Computed values

Al1 Ir6 Sc5 (Immm, orthorhombic); r2SCAN; atomic volume 16 Å³ per atom
B1 In1 N2 (P-3m1, trigonal); LDA; atomic volume 12 Å³ per atom